Simulation summary

| Crystal | Symmetry | Functional | Remark | E_form [eV per atom] |
|---|---|---|---|---|
| S₂Se₂TaTi | #12 | TM | doubtful: it includes the strain energy of another functional's geometry | -1.14 |